Calculated properties

wurtzite GaN (P63mc), Ge on N's site, charge +1, spin 1, about C3v symmetry
functional: r2SCAN on HSE06 geometries
total net spin on gallium atoms: 0.41 electrons
total net spin on germanium atoms: 0.78 electrons
total net spin on nitrogen atoms: 0.81 electrons

GaInO4Zn (P2/m, No. 10), defect pair of a substitutional Sn impurity at the Ga site and a vacant Zn site, Ga/Zn row ordering, 0 charge state, spin-1/2, near-C1 symmetry
functional: PBEsol on HSE06 geometries
remark: this charge is never the stable one
total net spin on gallium atoms: -0.01 electrons
total net spin on indium atoms: -0.01 electrons
total net spin on oxygen atoms: 0.97 electrons
total net spin on tin atoms: 0.00 electrons
total net spin on zinc atoms: 0.05 electrons